DFT results

Within HSE06+D3, TiP2O6F2 (P-3) (at 1.5 GPa) is found to have a calculated smallest direct gap of 4.464 eV. Measurements on unstrained As2Te3 (monoclinic, C2/m) find a band gap of 1.0 eV (0 K). beta-As$_2$Te$_3$ (+1.5% equibiaxial strain in (0001)) was studied in HSE06+D3, where its calculated smallest direct gap equals 0.305 eV, its energy relative to the unstrained cell equals 3.547 meV/atom and its mean in-plane stress, positive in tension equals 1.369 GPa. As$_2$BiPSe$_2$Te$_4$ (Pm, no. 6) was studied in HSE06, where its calculated smallest direct gap equals 0.517 eV. Within TASK, C$_6$H$_{16}$O$_{14}$ (P-1, no. 2) is found to have a calculated smallest direct gap of 7.257 eV. AgC$_2$Li (P-6m2, no. 187) was studied in HSE12, where its calculated smallest direct gap equals 3.761 eV and its hole mass (harmonic mean over directions) equals 1.217 m_e. phenacite-type Ge$_3$N$_4$ (shear strain of +3.6% between the [1-100] and [11-20] directions) was studied in AM05, where its calculated smallest direct gap equals 2.325 eV. Within r²SCAN, BaH$_3$In$_3$Ra$_2$Si$_3$ (R3, no. 146) is found to have a calculated smallest direct gap of 1.006 eV. Within HSE06, ordered Ba$_{1.5}$Sr$_{0.5}$ZnO$_3$ (C2, no. 5) is found to have a calculated smallest direct gap of 2.263 eV.